1. CuInF6 [R-3]: DFT (r2SCAN) fluorine 2p occupation number per atom 5.6, VBM-referenced center of mass of the occupied F 2p partial DOS -1.72 eV
2. CaLa$_{2}$AlN [P4/mmm, No. 123]: r2SCAN+rVV10 lanthanum 5d occupation number per atom 1.9, occupied La 5d band centre relative to E$_{F}$ -1.73 eV, lanthanum 4f occupation number per atom 0.2, occupied La 4f band centre relative to E$_{F}$ -1.74 eV, aluminum 3p occupation number per atom 2.6, occupied Al 3p band centre relative to E$_{F}$ -0.84 eV
3. SrGdCuTe$_{2}$S [Cmcm, No. 63]: r2SCAN+rVV10 gadolinium 5d occupation number per atom 2.0, gadolinium 4f occupation number per atom 7.1, VBM-referenced center of mass of the occupied Gd 4f partial DOS -5.23 eV, copper 3d occupation number per atom 9.8, VBM-referenced center of mass of the occupied Cu 3d partial DOS -2.20 eV, tellurium 5s occupation number per atom 1.8
4. TmAu [Cmcm, No. 63]: DFT (r2SCAN) thulium 5d occupation number per atom 2.1, occupied Tm 5d band centre relative to E$_{F}$ -2.65 eV, gold 5d occupation number per atom 9.5, occupied Au 5d band centre relative to E$_{F}$ -5.35 eV